crystal, space group, case, theory, remark, result
"fluorinated monoclinic HfO2(-111), with 18.3 F per nm²", -, "reaction Hf* + 4 F* + NH3(g) → Hf vacancy + HfF4(NH3)(g) at a top Hf atom (originally bonded to already come out onto the surface, 6.3 Å from its site, and has 6 F), in a rebuilt form of the surface, 1.31 nm² cell", r2SCAN+rVV10, "not checked against measurements; the surface has many rebuilt forms, and lower ones may exist; the surface is metastable, as it has a lower form", overall reaction energy per atom removed 1.73 eV
the reaction Cu(Cp)* + O* → Cu* + cyclo[CH(O)CHCHCHCH]* on Cu(111), -, -, rev-vdW-DF2, "the saddle is only one stage's, and another may be higher; DFT didn't follow the whole path", Cu-C distance in the transition state (breaking bond) 3.12 Å; C-O distance in the transition state (forming bond) 1.44 Å; magnitude of the transition state's imaginary frequency (rigid slab) 43 cm-1; net Bader charge on the adsorbate in the transition state -0.57 e; zero-point correction to the forward barrier 0.01 eV
"thermal Mo ALD on Mo(321) using sequential pulses of CpMo(CO)2(allyl), O2 and H2", -, "doses: 10 Pa for 2 s then 100 Pa for 10 s then 100 Pa for 10 s, with 5 s purges", a mean-field microkinetic model on RPBE//rev-vdW-DF2 (worse than guessing on published processes), "this model missed its lab check; every site acts as a step edge in the model; the precursor already loosens a ligand as it lands; the model has no sink for the precursor's carbon, so any that stays limits growth; saturation is unsure, as dense layers rebuild the surface; self-limited growth; the outcome rests on a by-product's vapour pressure, which is very unsure", net Mo growth per cycle (300 °C) 1.6 atoms/nm²
alpha-Al2O3, "R-3c, rhombohedral", "Si on the Al site, lowest formation energy configuration for each q", DD-r2SCAN, not checked against measurements, transition level above valence band (+1/-1) 8.44 eV; pressure coefficient of the transition level's height above the valence band (+1/-1) 36 meV/GPa; pressure coefficient of the transition level's depth below the conduction band (+1/-1) 14 meV/GPa
amorphous In-Ga oxide (In:Ga = 3:1), -, "In atom (bonded to 6 O and 1 H; to 6 O without the defect; 2.00 Å from the defect) at interstitial H (charge -1; as H on metal; nearest metals In at 1.8 Å, In at 2.0 Å, Ga at 2.8 Å, In at 3.0 Å and Ga at 3.1 Å)", LAK on r2SCAN geometries, "such values missed their lab check, which had only other elements; a learned potential made the glass; usually not the lowest form at this charge", quadrupole coupling C_Q of ¹¹⁵In -247 MHz
gaseous SbBr3⁻, -, "doublet, anion of: antimony tribromide", ωB97X-D3(BJ), -, shortest Sb-Br distance (center to ligand) 2.510 Å; longest Sb-Br distance (center to ligand) 2.732 Å; smallest Br-Sb-Br angle 91 degrees; largest Br-Sb-Br angle 178 degrees
amorphous oxide with a metal composition of In:Ga:Zn = 10:1:1, -, "Ga atom (with a share of the trapped electrons; neighbours O at 1.85 and 1.86 Å; nearest metal In at 2.90 Å; 2.86 Å from the defect) at an O vacancy holding one H (charge -1; as H on metal; the missing O was bonded to 3 In; nearest metals In at 2.1 Å, In at 2.2 Å, In at 2.4 Å, Ga at 2.9 Å and In at 3.5 Å)", r2SCAN ΔSCF, "not checked against measurements; a learned potential made the glass; it may ionize in a larger cell; metals trap two of the electrons, and in HSE06 such forms are almost never as stable as charge +1; includes a lasting rearrangement of the glass; without the cell's charged background, about 0.2 eV higher per unit of positive charge", core-level Ga 2p binding-energy shift (relative to its element's mean in the defect-free film) -0.41 eV
"loss of one H atom from adsorbed SiH(CH3)2 to the Ir(111) surface, leaving Si(CH3)2* and H*", -, -, rev-vdW-DF2, not checked against measurements, reaction energy (each species adsorbed separately) -1.12 eV
the reaction Al(CH3CH(CH3)O)(N(CH3)2)* → Al(N(CH3)2)* + CH3CH(CH3)O* on Al-terminated γ-TiAl(110), -, -, harmonic transition-state theory on RPBE//rev-vdW-DF2, -, "log10 of the forward rate constant in s⁻¹ (200 °C) 4.6; log10 of the forward rate constant in s⁻¹ (300 °C) 6.2; log10 of the forward rate constant in s⁻¹ (400 °C) 7.3; log10 of the backward rate constant in s⁻¹ (300 °C, per site at unit coverages) 11.1"
tetragonal (P42/nmc) Hf0.5Zr0.5O2, -, "clamped to the polar phase's (101) plane at +1% biaxial strain, in its own lowest orientation, one quasi-random Hf16Zr16O64 cell", r2SCAN+rVV10, not checked against measurements, calculated band gap 4.8 eV
the gas-phase dissociative electron attachment e⁻ + ZnCl2(NMe3) → ZnCl(NMe3)⁻ (as loosely held pieces) + Cl, -, -, ωB97M-V//ωB97X-D3(BJ), not checked against measurements, thermochemical threshold energy at 0 K 3.10 eV
"SiF3–OSi(OH)2F + H3O⁺(aq) (Si–O acid hydrolysis, SiO2 cluster model)", -, "1 M etchant, 3 more waters treated explicitly, associative channel", ωB97M-V/SMD//B3LYP-D4, "this method missed its lab check; probably too high, as the hydronium must stay beside the bond", electronic energy of the reactant complex relative to the separated reactants -44.5 kJ/mol; electronic energy of the first transition state relative to the separated reactants (Si-O forms and H transfer) -23.7 kJ/mol; electronic energy of the first intermediate relative to the separated reactants (adduct) -44.7 kJ/mol; electronic energy of the second transition state relative to the separated reactants (2 H transfers) -12.3 kJ/mol; electronic energy of the second intermediate relative to the separated reactants (adduct) -32.6 kJ/mol; electronic energy of the third transition state relative to the separated reactants (H transfer) -8.7 kJ/mol
GaN, -, "interstitial Ir atom, net magnetization 0 μB (q = +1), 1 μB (q = 0)", HISS, -, mass-weighted displacement ΔQ between the charge states (+1/0) 9.64 amu^½ Å; largest displacement of an atom between the charge states (+1/0) 0.52 Å
near-interface N_O after H addition in a stack of amorphous Al2O3 on (001)-oriented bixbyite In2O3, -, at a depth of 7.2 Å from interface 1 in bixbyite In2O3, HSE06, one site in one model; a metastable level; the passivant doesn't stay bonded at the defect; this method missed its lab check, transition level above valence band of bixbyite In2O3 (+3/+2) 1.57 eV; transition level above valence band of bixbyite In2O3 (+2/+1) 1.21 eV; transition level above valence band of bixbyite In2O3 (+1/0) 0.88 eV
homogeneous gas reaction MoO2I2 + HCHO → Mo(HCOO)(OH)I2 (addition route), -, -, CCSD(T)//ωB97X-D3(BJ), "not checked against measurements; its basis overbinds saddles with such heavy atoms, so the barrier is probably too low", "transition-state enthalpy at 298 K (relative to the separated reactants, singlet path, step 2 of 2) 201.5 kJ/mol"
post-reaction complex in the gas-phase reaction of SiCl(CH3)3 with Si(OH)(OSiH3)3 to give Si(OH)(CH3)3 and SiCl(OSiH3)3, -, singlet; second reactant: a molecular model of a lone silanol; surface modeled: silica, ωB97X-D3(BJ), -, Si-Cl distance (bond that the reaction breaks) 4.04 Å; Si-Cl Mayer bond order (bond that the reaction breaks) 0.00; Si-O distance (bond that the reaction breaks) 3.24 Å; Si-O Mayer bond order (bond that the reaction breaks) 0.06; Si-O distance (bond that the reaction forms) 1.67 Å; Si-O Mayer bond order (bond that the reaction forms) 1.11